Calculated properties

At the CCSD(T)//ωB97X-D3(BJ) level, the gas-phase electron-impact dissociative ionization NbFCl + e⁻ → Cl⁺ + NbF + 2e⁻ (remark: not checked against measurements) shows a minimum energy thermochemically required for the reaction at 0 K of 18.09 eV.